According to DFT (PBE), Al3FeCo2Ni2 [I4mm, No. 107] (remark: doubtful: it includes the strain energy of another functional's geometry) has an energy of mixing from Fe2CoNi and Al2CoNi in the P4/mmm structure of -13.59 meV/atom.